Compound & Case & Method & Remark & Mean travel of the anions relative to the cations [Å] & Effective charge of an anion over its travel [e] \\
\hline
Y,F-codoped polar orthorhombic ZrO$_{2}$ (Pca2₁) with Y on 12.5% of cation sites and F on 6.25% of anion sites & at zero stress, one Zr$_{28}$Y$_{4}$O$_{60}$F$_{4}$ SQS realization, spatially uniform switching, roles of polar and spacer layers exchanged & r2SCAN+rVV10 & - & 0.551 & -1.91 \\
In-doped wurtzite GaN with In on 8.33% of cation sites & zero stress, single Ga$_{44}$In$_{4}$N$_{48}$ SQS, homogeneous polarization switching via the nonpolar h-BN-like phase & r2SCAN+rVV10 & - & 1.283 & -2.97 \\
polar orthorhombic (Pca21) Hf0.5Zr0.5O2 with Ga on 6.25% of the cation sites and compensating vacancies on 1.56% of the O sites & stress-free, one quasi-random Hf15Zr15Ga2O63 cell, uniform polarization reversal through the tetragonal structure & r2SCAN+rVV10 & the tetragonal structure is distorted & 0.482 & -1.96 \\
polar orthorhombic (Pca21) ZrO2 with Sc on 6.25% of the cation sites and compensating vacancies on 1.56% of the O sites & (001) film at -1% biaxial strain, one quasi-random Zr30Sc2O63 cell, uniform polarization reversal with the polar and spacer layers swapping roles & r2SCAN+rVV10 & - & 0.551 & -2.01 \\
cerium-doped Hf$_{0.5}$Zr$_{0.5}$O$_{2}$ in the polar Pca2_1 phase, Ce on 9.38% of cation sites & at zero stress, one Zr$_{15}$Hf$_{14}$Ce$_{3}$O$_{64}$ SQS realization, spatially uniform switching, roles of polar and spacer layers exchanged & r2SCAN+rVV10 & - & 0.545 & -1.95 \\
Ce-doped polar orthorhombic (Pca2_1) HfO$_{2}$ with Ce on 6.25% of cation sites, the dopants filling adjacent cation planes normal to the polar phase's c axis in turn & homogeneous switching, Pca2_1 → Pbcm → Pca2_1 with O crossing the cation planes, stress-free Hf$_{30}$Ce$_{2}$O$_{64}$ cell & r2SCAN+rVV10 & - & 0.708 & -2.05 \\
polar o-ZrO$_{2}$ with 6.25% of the cations replaced by Ni and 3.12% of the O sites left vacant as compensation & σ = 0, Zr$_{30}$Ni$_{2}$O$_{62}$ SQS (one configuration), homogeneous P reversal through P4_2/nmc & r2SCAN+rVV10 & - & 0.484 & -1.99 \\
polar orthorhombic (Pca21) ZrO2 with Ca on 3.12% of the cation sites and compensating vacancies on 1.56% of the O sites & (001) film at -1% biaxial strain, one quasi-random Zr31CaO63 cell, uniform polarization reversal with the polar and spacer layers swapping roles & r2SCAN+rVV10 & - & 0.551 & -2.02 \\
polar o-Hf$_{0.5}$Zr$_{0.5}$O$_{2}$ with 12.5% of the cations replaced by Bi and 3.12% of the O sites left vacant as compensation & at zero stress, one Hf$_{14}$Zr$_{14}$Bi$_{4}$O$_{62}$ SQS realization, spatially uniform switching, roles of polar and spacer layers exchanged & r2SCAN+rVV10 & - & 0.462 & -1.92 \\
oxygen-deficient ferroelectric o-phase HfO$_{2}$ (Pca2_1), uncompensated, O-site vacancy fraction 4.69% & homogeneous switching, Pca2_1 → Pbcm → Pca2_1 with O crossing the cation planes, stress-free Hf$_{32}$O$_{61}$ cell & r2SCAN+rVV10 & - & 0.694 & -2.05 \\
La-doped wurtzite Ga$_{0.75}$Sc$_{0.25}$N with La on 2.08% of cation sites & zero stress, single Ga$_{35}$Sc$_{12}$LaN$_{48}$ SQS, homogeneous polarization switching via the nonpolar h-BN-like phase & r2SCAN+rVV10 & - & 1.218 & -2.99 \\
ZrO$_{2}$:(Al,Ta) in the polar Pca2₁ phase, on 3.12% and 3.12% of cation sites respectively & at zero stress, one Zr$_{30}$AlTaO$_{64}$ SQS realization, spatially uniform switching, roles of polar and spacer layers exchanged & r2SCAN+rVV10 & - & 0.540 & -1.97 \\